Computed values

We ran HSE06 hybrid DFT on LuOCl [R-3m] and found that its computed band-gap energy is 6.1 eV.
When BaGaSnH [P3m1] is calculated with r2SCAN+rVV10, the computed band-gap energy is 0.5 eV.
When Ac2CoGaO6 [Fm-3m] is calculated with r2SCAN+U, the computed band-gap energy is 2.1 eV.
We ran r2SCAN meta-GGA on Cs2Nb3TcO12 [R3m] and found that its computed band-gap energy is 1.7 eV.
When AlGeF5 [P21] is calculated with HSE06 hybrid DFT, the computed band-gap energy is 6.2 eV.
When rubidium zirconate (Rb2ZrO3) [C2/m] is calculated with HSE06 hybrid DFT, the computed band-gap energy is 5.0 eV.
When NaSrAlWO6 [F-43m] is calculated with HSE06 hybrid DFT, the computed band-gap energy is 4.0 eV.
When CdPtF6 [R-3] is calculated with r2SCAN meta-GGA, the computed band-gap energy is 2.8 eV.
When RbScO2 [P63/mmc] is calculated with HSE06 hybrid DFT, the computed band-gap energy is 5.1 eV.
When KAlSiS4 [I222] is calculated with r2SCAN+rVV10, the computed band-gap energy is 3.9 eV.
When K2CaRhSi [P4/nmm] is calculated with r2SCAN meta-GGA, the computed band-gap energy is 0.0 eV.
We ran r2SCAN meta-GGA on K2NaBP2 [Immm] and found that its computed band-gap energy is 1.3 eV.